{"compound": "(112̄0) Ni2In-type MnCoGe surface", "system": "6.1 Å slab", "method": "DFT-PBE", "density of states within about 0.2 eV of the Fermi level [states/eV per atom]": 0.895, "spin polarisation near the Fermi level [%]": -27.52, "largest spin moment on one atom [μB]": 3.062}
{"compound": "ScPO₄", "space_group": "I4̄", "system": "Zn-on-Sc substitution (ZnSc), substitution level 1/4", "method": "revPBE", "net spin moment of the cell [μB]": 1.001, "largest spin moment on one atom [μB]": 0.074}
{"compound": "Ga₇AlSbP₂As₅", "space_group": "Pm", "method": "PET-MAD-S 1.6 (machine-learned potential)", "energy of formation [eV per atom]": -0.44}
{"compound": "(112̄0) δ′-NbN surface", "space_group": "P6₃/mmc", "system": "7.5 Å slab", "method": "DFT-PBE", "mean distance to the nearest neighbour [Å]": 2.110, "distance between the film's outermost nuclei [Å]": 5.918, "shortest distance between two atoms [Å]": 2.023}
{"compound": "(112̄0) ordered SnS₀.₅Se₀.₅ surface", "space_group": "R3̄m", "system": "8.3 Å slab", "method": "DFT (r2SCAN)", "electron affinity [eV]": 3.74}
{"compound": "(1 1 0) BaSrF₂Cl₂ surface", "space_group": "Imma", "system": "6.5 Å slab", "method": "DFT-PBE", "surface energy [J/m²]": 0.40}
{"compound": "(0 0 1) SrN₂ surface", "space_group": "I4/mmm", "system": "12.6 Å slab", "method": "DFT (LDA)", "work function [eV]": 3.12}
{"compound": "(0 1 0) Hf₄CN₃ surface", "space_group": "C2/m", "system": "8.0 Å slab", "method": "DFT-PBEsol", "density of states within about 0.2 eV of the Fermi level [states/eV per atom]": 0.473}
{"compound": "GeAlAsSe", "space_group": "P4/mmm", "system": "neutral Ge monovacancy (VGe), supercell size: 32 atoms", "method": "DFT (LDA)", "density of states within about 0.4 eV of the Fermi level [states/eV per atom]": 0.254}
{"compound": "(1 0 0) ordered InP₀.₈As₀.₂ surface", "space_group": "Imm2", "system": "6.4 Å slab", "method": "RPBE", "remark": "doubtful: it includes the strain energy of another functional's geometry", "surface energy [J/m²]": 0.53}
{"compound": "cubic perovskite RbCdF₃", "system": "neutral F monovacancy (VF), supercell size: 40 atoms", "method": "DFT (r2SCAN)", "remark": "doubtful", "net spin moment of the cell [μB]": 1}
{"compound": "spinel ZnCr₂Se₄", "system": "neutral Cr monovacancy (VCr), 28 atoms per supercell, pure elements as reference", "method": "DFT (r2SCAN)", "defect formation energy [eV]": 4.25}